{"compound": "CuCoO2 delafossite", "method": "DFT-HSE06", "theoretical lowest direct bandgap [eV]": 3.24}
{"compound": "MgBe2H6", "space_group": "P2_1/c, no. 14", "method": "DFT-r2SCAN", "bulk modulus B0 [GPa]": 19}
{"compound": "PdSiS3", "space_group": "Cmmm", "method": "rev-vdW-DF2", "formation enthalpy [eV per atom]": -0.6}
{"compound": "MnRhZrO5", "space_group": "P2_1/c, no. 14", "method": "r²SCAN+U", "formation enthalpy [eV per atom]": -2.4}
{"compound": "Mn4Fe3", "space_group": "I4/mmm, no. 139", "method": "DFT-r2SCAN", "modulus of rigidity [GPa]": 55, "Young's modulus [GPa]": 138}
{"compound": "MgMoN2", "space_group": "P6_3/mmc, no. 194", "method": "AFQMC on cohesion (with the RPA's size correction)", "E_coh (AFQMC) [eV per atom]": 5.53, "correlation share of E_coh [%]": 66}
{"compound": "MgGeO2(OH)2", "space_group": "P2_1, no. 4", "method": "HSE06+D3", "formation enthalpy [eV per atom]": -1.8}
{"compound": "Ag3RuCl6", "space_group": "R-3m", "method": "r²SCAN+rVV10", "formation enthalpy [eV per atom]": -0.6}
{"compound": "ScGa3N4", "space_group": "Cmc21", "method": "DFT-r2SCAN", "density [g cm⁻³]": 5.56, "energy relative to competing phases [meV atom⁻¹]": 64, "energy of cohesion [eV per atom]": 4.93}
{"compound": "LiLa3HfTiO9", "space_group": "P2_1/c, no. 14", "method": "DFT-r2SCAN", "modulus of rigidity [GPa]": 73, "Young's modulus [GPa]": 183}
{"compound": "MgZrCo4", "space_group": "F-43m, no. 216", "method": "DFT-PBEsol", "cell volume per atom [A^3/atom]": 13}
{"compound": "BiMnInTe4", "space_group": "P3m1", "method": "r²SCAN+rVV10", "maximum on-site magnetic moment [μ_B]": 4.24, "μ0M [T]": 0.00, "energy advantage of parallel spin alignment over the best alternative arrangement [meV per magnetic atom]": -273.7}
{"compound": "Cd3GaCr8AsS15", "space_group": "Pm, no. 6", "method": "DFT-r2SCAN", "net magnetic moment μ [μ_B/atom]": 0.9}
{"compound": "ThCr2Si2C", "space_group": "P4/mmm", "system": "(001) surface", "method": "DFT-r2SCAN", "E_surf [J/m2]": 1.9}
{"compound": "Mn3RuIr2Si3", "space_group": "Amm2, no. 38", "system": "(122) slab", "method": "DFT-r2SCAN", "E_surf [J/m2]": 2.0}
{"compound": "Ti2RuO7", "space_group": "P2_1/c, no. 14", "method": "r²SCAN+rVV10", "remark": "the magnetic order is undecided", "maximum on-site magnetic moment [μ_B]": 0.20, "μ0M [T]": 0.00, "modulus of the electron spin polarization P(EF) [%]": 0.00, "energy advantage of parallel spin alignment over the best alternative arrangement [meV per magnetic atom]": 0.0}